When Au substituting for Hg (site 2 of 2) in CdHgTe2 (P3m1) (1 in 8) is calculated with WC (remark: doubtful: it includes the strain energy of another functional's geometry), the energy of substitution is 1.20 eV.

We ran PBEsol on a Pb substitutional on Sb (Pb_{Sb}) (site 1 of 2) in Sc8SnSb5 (I-4, tetragonal) (substituted fraction x = 1/10) and found that its energy of substitution is 1.09 eV.

When Ag substituting for Cu (site 1 of 4) in Cu10Sn3 (P63/m) (1 in 20) is calculated with r²SCAN, the energy of substitution is 0.13 eV.

When a Sc substitutional on Ta (Sc_{Ta}) in C15 TaCr2 (substituted fraction x = 1/8) is calculated with MS-B86bl, the energy of substitution is 0.60 eV.